Calculated properties

Calculations on a Ga atom (bonded to 5 O at 1.84 to 2.23 Å) in amorphous Ga2O3 (defect-free, melt-quenched sample 8) with HSE06 on r2SCAN geometries (remark: such values missed their lab check; a learned potential made the glass) yield a ⁷¹Ga quadrupolar coupling constant C_Q of 16.5 MHz.
With LAK on r2SCAN geometries, we obtain for a Ga atom (bonded to 5 O; 3.38 Å from the defect) at an O vacancy holding two H (charge 0; as two H on metals; the missing O was bonded to 1 In, 2 Ga and 1 Zn; nearest metals Ga at 2.0 Å, Ga at 2.2 Å, In at 2.3 Å, Zn at 2.8 Å and Ga at 3.4 Å) in amorphous mixed oxide of indium, gallium and zinc in the atomic proportions 2:3:1 (remark: such values missed their lab check; a learned potential made the glass) a ⁷¹Ga quadrupolar coupling constant C_Q of 11.1 MHz.
Calculations on a Ga atom (neighbours O at 1.84, 1.90 and 1.90 Å; H at 1.59 Å; nearest metal Ga at 2.95 Å; 1.59 Å from the defect) at an O vacancy holding one H (charge +1; as H on metal; the missing O was bonded to 1 Ga and 3 Zn; nearest metals Ga at 1.9 Å, Zn at 2.1 Å, Zn at 2.7 Å, Ga at 2.8 Å and Zn at 3.1 Å) in gallium zinc oxide (amorphous, 1 Ga per 1 Zn) with r²SCAN (remark: such values missed their lab check; a learned potential made the glass) yield a ⁷¹Ga quadrupolar coupling constant C_Q of 15.8 MHz and an electric field gradient asymmetry parameter of 0.57.
Calculations on a Ga atom (bonded to 4 O; 3.09 Å from the defect) at an O vacancy (charge +2; the missing O was bonded to 3 Ga; nearest metals Ga at 2.2 Å, Ga at 2.4 Å, Ga at 2.5 Å, Ga at 2.5 Å and Ga at 2.8 Å) in gallium zinc oxide (amorphous, 5 Ga per 1 Zn) with HSE06 on r2SCAN geometries (remark: such values missed their lab check; a learned potential made the glass; includes a lasting rearrangement of the glass) yield a ⁷¹Ga quadrupolar coupling constant C_Q of 14.6 MHz.
Calculations on a Ga atom (bonded to 5 O; 3.75 Å from the defect) at an O vacancy holding one H (charge -1; as H on metal; the missing O was bonded to 3 Ga; nearest metals Ga at 1.4 Å, Ga at 1.9 Å, Ga at 2.0 Å, Ga at 3.2 Å and Ga at 3.5 Å) in indium gallium oxide (amorphous, 1 In per 5 Ga) with LAK on r2SCAN geometries (remark: such values missed their lab check; a learned potential made the glass; metals trap two of the electrons, and in HSE06 such forms are almost never as stable as charge +1; the sign means little, as η is near 1) yield a ⁷¹Ga quadrupolar coupling constant C_Q of -10.7 MHz.
With HSE06 on r2SCAN geometries, we obtain for a Ga atom (bonded to 5 O at 1.85 to 2.04 Å) in amorphous mixed oxide of indium, gallium and zinc in the atomic proportions 1:4:1 (defect-free, melt-quenched sample 5) (remark: such values missed their lab check; a learned potential made the glass) a ⁷¹Ga quadrupolar coupling constant C_Q of -15.0 MHz.
Calculations on a Ga atom (bonded to 4 O; 3.93 Å from the defect) at an O vacancy (charge +2; the missing O was bonded to 3 In and 1 Ga; nearest metals Ga at 1.8 Å, In at 2.1 Å, In at 2.1 Å, In at 2.6 Å and Ga at 3.8 Å) in indium gallium oxide (amorphous, 2 In per 1 Ga) with r²SCAN (remark: such values missed their lab check; a learned potential made the glass; includes a lasting rearrangement of the glass) yield a ⁷¹Ga quadrupolar coupling constant C_Q of 27.1 MHz and an electric field gradient asymmetry parameter of 0.61.
With LAK on r2SCAN geometries, we obtain for a Ga atom (bonded to 4 O; 2.41 Å from the defect) at interstitial H (charge -1; as a hydroxyl; nearest metals Ga at 2.3 Å, Ga at 2.4 Å, In at 2.5 Å, Ga at 2.6 Å and In at 2.9 Å) in amorphous mixed oxide of indium, gallium and zinc in the atomic proportions 1:2:1 (remark: such values missed their lab check; a learned potential made the glass; metals trap two of the electrons, and in HSE06 such forms are almost never as stable as charge +1; includes a lasting rearrangement of the glass) a ⁷¹Ga quadrupolar coupling constant C_Q of -15.8 MHz.
With HSE06 on r2SCAN geometries, we obtain for a Ga atom (bonded to 4 O at 1.79 to 1.91 Å) (the lower in coupling of 2 such) in gallium zinc oxide (amorphous, 2 Ga per 1 Zn) (defect-free, melt-quenched sample 7) (remark: such values missed their lab check; a learned potential made the glass) a ⁷¹Ga quadrupolar coupling constant C_Q of -18.9 MHz.
With r²SCAN, we obtain for a Ga atom (bonded to 4 O; 2.88 Å from the defect) at interstitial H (charge -1; as H on metal; nearest metals Ga at 1.6 Å, Ga at 1.8 Å, Ga at 2.9 Å, Ga at 3.1 Å and In at 3.2 Å) in indium gallium oxide (amorphous, 1 In per 2 Ga) (remark: such values missed their lab check; a learned potential made the glass; usually not the lowest form at this charge; includes a lasting rearrangement of the glass; the sign means little, as η is near 1) a ⁷¹Ga quadrupolar coupling constant C_Q of -7.9 MHz and an electric field gradient asymmetry parameter of 0.95.
Calculations on a Ga atom (bonded to 4 O at 1.83 to 1.85 Å) in gallium zinc oxide (amorphous, 1 Ga per 2 Zn) (defect-free, melt-quenched sample 7) with HSE06 on r2SCAN geometries (remark: such values missed their lab check; a learned potential made the glass) yield a ⁷¹Ga quadrupolar coupling constant C_Q of 4.7 MHz.
Calculations on a Ga atom (neighbours O at 1.80, 1.83, 1.84 and 1.99 Å; nearest metal In at 2.89 Å; 2.34 Å from the defect) at an O vacancy (charge +2; the missing O was bonded to 2 In and 1 Ga; nearest metals Ga at 2.3 Å, In at 2.5 Å, In at 2.6 Å, Zn at 2.9 Å and In at 3.1 Å) in amorphous mixed oxide of indium, gallium and zinc in the atomic proportions 3:2:1 with r²SCAN (remark: such values missed their lab check; a learned potential made the glass) yield a ⁷¹Ga quadrupolar coupling constant C_Q of 29.6 MHz and an electric field gradient asymmetry parameter of 0.36.